Calculated properties

With r2SCAN+U, we obtain for Zn2Fe3CrO8 (space group R-3m) a density of 5.33 g/cm³ and an energy above competing phases of 0 meV/atom.